Calculated properties

When tetragonal SrRhAl₄Si₂ [P4/mmm] is calculated with DFT (r2SCAN), the 4d-projected electron count per Rh site in the occupied bands is 8.6, the occupied Rh 4d band center relative to the Fermi level is -3.38 eV, the 3p-projected electron count per Al site in the occupied bands is 2.1, the occupied Al 3p band center relative to the Fermi level is -4.04 eV, the 3p-projected electron count per Si site in the occupied bands is 3.3 and the occupied Si 3p band center relative to the Fermi level is -3.58 eV.

We ran DFT (r2SCAN) on tetragonal CrAu₄ [I4/m] and found that its bulk modulus is 144 GPa.

We ran r²SCAN+rVV10 shifted to the HSE06 gap on orthorhombic YbInBr₃ [Cmcm] and found that its computed blueshift of the absorption onset from the bandgap is 0.04 eV, its energy at which direct absorption first reaches 10 per micrometre is 2.67 eV, its absorption coefficient at 589 nm from direct transitions is 0.00 per μm and its ideal solar cell efficiency η (thickness L = 0.5 μm, direct absorption) is 13.8 %.

When monoclinic MnNi₄Sb [C2/m] is calculated with DFT (r2SCAN), the 3d-projected electron count per Mn site in the occupied bands is 5.7, the occupied Mn 3d band center relative to the Fermi level is -3.09 eV, the 3d-projected electron count per Ni site in the occupied bands is 8.9, the occupied Ni 3d band center relative to the Fermi level is -2.00 eV, the 5s-projected electron count per Sb site in the occupied bands is 1.6 and the occupied Sb 5s band center relative to the Fermi level is -11.05 eV.

When monoclinic Ba₂LaPaS₆ [P2₁/c] is calculated with r²SCAN+rVV10, the nearest-neighbour Pa–S distance is 2.63 angstrom, the nearest-neighbour La–S distance is 2.83 angstrom and the nearest-neighbour Ba–S distance is 3.14 angstrom.

When Ge2VBr6 [C2/m] is calculated with hybrid DFT (HSE06), the highest V on-site moment magnitude within atom-centered spheres is 2.60 Bohr magnetons.

We ran DFT (r2SCAN) on tetragonal Mg₂SnS₄ [P4₁22] and found that its me* (DOS) is 0.99 mₑ, its electron effective density of states (Nc) at 300 K is 2.5e+19 cm⁻³, its energy separation between the two lowest conduction bands is 0.00 eV, its hole effective mass mp* is 1.6 mₑ, its hole DOS effective mass is 5.0 mₑ and its 300 K effective density of valence-band states NV is 2.8e+20 cm⁻³.

When VPt [P4/mmm] is calculated with DFT (r2SCAN), the heat of formation is -0.64 eV/atom.

When ScAlO3 [P21/m] is calculated with DFT (r2SCAN), the mean Bader effective charge QB of Sc is 2.11 e, the mean Bader effective charge QB of Al is 2.58 e and the mean Bader effective charge QB of O is -1.56 e.

We ran DFT (r2SCAN) on monoclinic Y₆AuSe₅ [C2/m] and found that its 400–700 nm absorption cross section per volume of a sphere in water in the small-particle limit is 31 μm²/μm³ and its 700–1350 nm absorption cross section per volume of a sphere in water in the small-particle limit is 8.2 μm²/μm³.

We ran r²SCAN+rVV10 on orthorhombic K₂SrMgBi₂ [Pmc2₁] and found that its mean Bader effective charge QB of K is 0.72 e, its mean Bader effective charge QB of Sr is 1.38 e, its mean Bader effective charge QB of Mg is 1.42 e and its mean Bader effective charge QB of Bi is -2.12 e.

We ran DFT (r2SCAN) on orthorhombic CaCu₃Ga₅ [Cmcm] and found that its 400–700 nm absorption cross section per volume of a sphere in water in the small-particle limit is 11 μm²/μm³ and its 700–1350 nm absorption cross section per volume of a sphere in water in the small-particle limit is 3.6 μm²/μm³.

When tetragonal PbY₂O₂ [I4/mmm] is calculated with DFT (r2SCAN), the heat of formation is -2.80 eV/atom.

We ran DFT (r2SCAN) on rhombohedral Zr₂SbS [R3m] and found that its partial DOS of Zr 4d states at EF per eV and Zr atom is 0.93, its partial DOS of Sb 5s states at EF per eV and Sb atom is 0.026, its partial DOS of Sb 5p states at EF per eV and Sb atom is 0.17 and its partial DOS of S 3p states at EF per eV and S atom is 0.090.

When rhombohedral Bi₂FeAlO₆ [R3] is calculated with r²SCAN+U, the Fe-site μ_spin magnitude (incl. SOC) is 3.95 Bohr magnetons.

When C14 MgIr₂ is calculated with DFT (r2SCAN), the λ_dip (reflectance) is 630 nm and the dip reflectance is 60 %.

When monoclinic La₃OsCl₃ [P2₁/m] is calculated with r²SCAN+rVV10, the nearest-neighbour La–Os distance is 2.57 angstrom and the nearest-neighbour La–Cl distance is 2.92 angstrom.

When monoclinic Ag₂P₃ [C2/m] is calculated with DFT (r2SCAN), the mean Bader effective charge QB of Ag is 0.18 e and the mean Bader effective charge QB of P is -0.12 e.

When LaCu2Ga3 [P6/mmm] is calculated with DFT (r2SCAN), the ε″ (interband, 0.5 eV) is 23, the ε″ (interband, 0.75 eV) is 20, the ε″ (interband, 1 eV) is 29, the ε″ (interband, 1.25 eV) is 35, the ε″ (interband, 1.5 eV) is 39 and the ε″ (interband, 2 eV) is 23.

We ran r²SCAN+rVV10 on TaWSeS3 [Pm] and found that its bulk modulus is 56 GPa.

When orthorhombic ScMg₂Sn₃ [Cmmm] is calculated with DFT (r2SCAN), the Vzz at the Sc nucleus is 0.25 ×10²¹ V/m², the scandium electric field gradient (EFG) asymmetry parameter is 0.27, the unsigned quadrupole coupling constant (QCC) of Sc is 1.31 MHz, the maximum scandium nuclear quadrupole resonance (NQR) frequency is 0.278 MHz, the Vzz at the Mg nucleus is -0.34 ×10²¹ V/m² and the magnesium electric field gradient (EFG) asymmetry parameter is 0.15.

When CsIn4I5 [C2/m] is calculated with r²SCAN+rVV10, the Vzz at the Cs nucleus is 2.86 ×10²¹ V/m², the cesium electric field gradient (EFG) asymmetry parameter is 0.69, the unsigned quadrupole coupling constant (QCC) of Cs is 0.237 MHz and the maximum cesium nuclear quadrupole resonance (NQR) frequency is 0.048 MHz.

When orthorhombic Tl₂CuI₃ [Pnnm] is calculated with r²SCAN+rVV10, the mean Bader effective charge QB of Tl is 0.59 e, the mean Bader effective charge QB of Cu is 0.34 e and the mean Bader effective charge QB of I is -0.51 e.

We ran DFT (r2SCAN) on orthorhombic PtCu₄Au [Pmmm] and found that its partial DOS of Pt 5d states at EF per eV and Pt atom is 0.34, its partial DOS of Cu 3d states at EF per eV and Cu atom is 0.12 and its partial DOS of Au 5d states at EF per eV and Au atom is 0.065.

When LiNb13O33 [C2/m] is calculated with hybrid DFT (HSE06), the computed bandgap is 3.18 eV.

We ran DFT (r2SCAN) on BaMg3Rh2 [P6/mmm] and found that its partial DOS of Ba 5d states at EF per eV and Ba atom is 0.71 and its partial DOS of Rh 4d states at EF per eV and Rh atom is 0.37.

We ran DFT (r2SCAN) on tetragonal ScHf₃As₄ [I4/mmm] and found that its ε″ (interband, 0.5 eV) is 39, its ε″ (interband, 0.75 eV) is 11, its ε″ (interband, 1 eV) is 7.6, its ε″ (interband, 1.25 eV) is 6.6, its ε″ (interband, 1.5 eV) is 6.2 and its ε″ (interband, 2 eV) is 8.5.

When Pd5Zn2Al [I4/mmm] is calculated with DFT (r2SCAN), the product of resistivity and electron mean free path along the least favourable axis is 15.6 ×10⁻¹⁶ Ω m².

We ran r²SCAN+rVV10 on monoclinic CaSn₂GeTe₄ [P2/m] and found that its avg. Bader vol. (Ca) is 14.6 Å3, its avg. Bader vol. (Sn) is 25.5 Å3, its avg. Bader vol. (Ge) is 21.5 Å3 and its avg. Bader vol. (Te) is 39.6 Å3.

We ran DFT (r2SCAN) on hexagonal Tb₅Ge₃C [P6₃/mcm] and found that its occupied C 2p band center relative to the Fermi level is -1.64 eV.

When RbBiHgTe3 [Cmcm] is calculated with r²SCAN+rVV10, the mean Bader effective charge QB of Rb is 0.80 e, the mean Bader effective charge QB of Bi is 0.88 e, the mean Bader effective charge QB of Hg is 0.07 e and the mean Bader effective charge QB of Te is -0.58 e.

We ran r²SCAN+rVV10 on tetragonal CsAuS₂ [P4/mbm] and found that its 5p-projected electron count per Cs site in the occupied bands is 6.0, its normalized first moment of the occupied Cs 5p projected density of states about the VBM is -7.86 eV, its 5d-projected electron count per Au site in the occupied bands is 9.1, its normalized first moment of the occupied Au 5d projected density of states about the VBM is -4.35 eV, its 3p-projected electron count per S site in the occupied bands is 4.8 and its normalized first moment of the occupied S 3p projected density of states about the VBM is -2.20 eV.